[LDA] an antiparallel bilayer of ZrSe2 midway between AbC AcB and AbC BaC stacking, at +4% biaxial strain, sites lettered from the bottom, anions in capitals (remark: not checked against measurements): E_tot − E_tot(AbC AcB stacking) = 12.95 meV per unit cell, vertical separation between the closest atomic planes of neighboring layers = 3.029 Å
[r2SCAN+rVV10] antiparallel bilayer of PtS2 with its upper layer shifted 5/12 of the cell's long diagonal from AbC CbA stacking, at +4% biaxial strain, sites lettered from the bottom, anions in capitals, AbC AcB is at 1/3 (remark: not checked against measurements): E_tot − E_tot(AbC AcB stacking) = 15.70 meV per unit cell, vertical separation between the closest atomic planes of neighboring layers = 2.879 Å, electrostatic potential offset between vacuum plateaus (top minus bottom) = 66.1 mV
[optB86b-vdW] midpoint configuration between AbC AcB and AbC BaC in antiparallel-stacked bilayer HfSe2, at +4% biaxial strain, sites lettered from the bottom, anions in capitals (remark: not checked against measurements; sensitive to the choice of valence shells): E_tot − E_tot(AbC AcB stacking) = 14.13 meV per unit cell, vertical separation between the closest atomic planes of neighboring layers = 3.216 Å
[r2SCAN+rVV10] an antiparallel bilayer of HfS2 midway between AbC AcB and AbC BaC stacking, at -2% biaxial strain, sites lettered from the bottom, anions in capitals (remark: not checked against measurements): E_tot − E_tot(AbC AcB stacking) = 11.32 meV per unit cell, vertical separation between the closest atomic planes of neighboring layers = 3.159 Å
[r2SCAN+rVV10] an antiparallel bilayer of SnS2 on ZrS2 with its upper layer shifted 7/12 of the cell's long diagonal from AbC CbA stacking, sites lettered from the bottom, anions in capitals, strained to a common lattice, AbC AcB is at 1/3 (remark: not checked against measurements): E_tot − E_tot(AbC AcB stacking) = 17.44 meV per unit cell, vertical separation between the closest atomic planes of neighboring layers = 3.150 Å, electrostatic potential offset between vacuum plateaus (top minus bottom) = -5.4 mV
[r2SCAN+rVV10] bilayer van der Waals heterostructure of SnSe2 on HfSe2 in the antiparallel AbC BaC configuration, sites lettered from the bottom, anions in capitals, strained to a common lattice (remark: not checked against measurements): E_tot − E_tot(AbC AcB stacking) = 9.29 meV per unit cell, vertical separation between the closest atomic planes of neighboring layers = 3.219 Å, electrostatic potential offset between vacuum plateaus (top minus bottom) = -55.1 mV, in-plane rigid-layer mode frequency = 11.5 cm-1, rigid-layer LBM frequency = 26.2 cm-1, areal density of electrons transferred from the bottom to the top layer = 1.85 ×10¹² cm⁻²
[HSE06-D3(BJ) on r2SCAN+rVV10 geometries] antiparallel bilayer of PtSe2 on HfS2 in AbC CbA stacking, sites lettered from the bottom, anions in capitals, strained to a common lattice (remark: not checked against measurements; sensitive to the layer spacing, which this method didn't relax): E_tot − E_tot(AbC AcB stacking) = 125.86 meV per unit cell
[r2SCAN+rVV10] bilayer van der Waals heterostructure of PtSe2 on SnS2 in the antiparallel AbC BaC configuration, sites lettered from the bottom, anions in capitals, strained to a common lattice (remark: not checked against measurements): E_tot − E_tot(AbC AcB stacking) = 10.51 meV per unit cell, vertical separation between the closest atomic planes of neighboring layers = 3.099 Å, electrostatic potential offset between vacuum plateaus (top minus bottom) = -123.9 mV, in-plane rigid-layer mode frequency = 15.4 cm-1, rigid-layer LBM frequency = 26.7 cm-1, areal density of electrons transferred from the bottom to the top layer = 2.86 ×10¹² cm⁻²
[LDA] 180°-twisted PtSe2 bilayer with AbC CbA stacking, at -4% biaxial strain, sites lettered from the bottom, anions in capitals (remark: not checked against measurements): E_tot − E_tot(AbC AcB stacking) = 98.90 meV per unit cell, vertical separation between the closest atomic planes of neighboring layers = 3.739 Å
[r2SCAN+rVV10] an antiparallel bilayer of SnSe2 with its upper layer shifted 1/6 of the cell's long diagonal from AbC CbA stacking, at +2% biaxial strain, sites lettered from the bottom, anions in capitals, AbC AcB is at 1/3 (remark: not checked against measurements): E_tot − E_tot(AbC AcB stacking) = 65.70 meV per unit cell, vertical separation between the closest atomic planes of neighboring layers = 3.573 Å, electrostatic potential offset between vacuum plateaus (top minus bottom) = 5.7 mV
[optB86b-vdW] bilayer van der Waals heterostructure of HfSe2 on ZrSe2 in the antiparallel AbC BaC configuration, sites lettered from the bottom, anions in capitals, strained to a common lattice (remark: not checked against measurements; sensitive to the choice of valence shells): E_tot − E_tot(AbC AcB stacking) = 2.71 meV per unit cell, vertical separation between the closest atomic planes of neighboring layers = 3.102 Å
[HSE06-D3(BJ) on r2SCAN+rVV10 geometries] antiparallel bilayer of PtS2 on HfS2 in AbC CbA stacking, sites lettered from the bottom, anions in capitals, strained to a common lattice (remark: not checked against measurements; sensitive to the layer spacing, which this method didn't relax): E_tot − E_tot(AbC AcB stacking) = 122.92 meV per unit cell
[r2SCAN+rVV10] an antiparallel bilayer of SnS2 with its upper layer shifted 1/6 of the cell's long diagonal from AbC CbA stacking, at -2% biaxial strain, sites lettered from the bottom, anions in capitals, AbC AcB is at 1/3 (remark: not checked against measurements): E_tot − E_tot(AbC AcB stacking) = 43.08 meV per unit cell, vertical separation between the closest atomic planes of neighboring layers = 3.492 Å, electrostatic potential offset between vacuum plateaus (top minus bottom) = -0.2 mV
[r2SCAN+rVV10] bilayer van der Waals heterostructure of SnSe2 on ZrSe2 in the antiparallel AbC BaC configuration, sites lettered from the bottom, anions in capitals, strained to a common lattice (remark: not checked against measurements): E_tot − E_tot(AbC AcB stacking) = 12.54 meV per unit cell, vertical separation between the closest atomic planes of neighboring layers = 3.196 Å, electrostatic potential offset between vacuum plateaus (top minus bottom) = -42.3 mV, in-plane rigid-layer mode frequency = 12.1 cm-1, rigid-layer LBM frequency = 28.3 cm-1, areal density of electrons transferred from the bottom to the top layer = 1.50 ×10¹² cm⁻²
[r2SCAN+rVV10] an antiparallel bilayer of SnS2 on HfS2 in AbC CbA stacking, sites lettered from the bottom, anions in capitals, strained to a common lattice (remark: not checked against measurements): E_tot − E_tot(AbC AcB stacking) = 71.02 meV per unit cell, vertical separation between the closest atomic planes of neighboring layers = 3.667 Å, electrostatic potential offset between vacuum plateaus (top minus bottom) = 61.8 mV
[LDA] antiparallel bilayer of HfS2 on ZrS2 in AbC CbA stacking, sites lettered from the bottom, anions in capitals, strained to a common lattice (remark: not checked against measurements): E_tot − E_tot(AbC AcB stacking) = 48.99 meV per unit cell, vertical separation between the closest atomic planes of neighboring layers = 3.337 Å, electrostatic potential offset between vacuum plateaus (top minus bottom) = 51.1 mV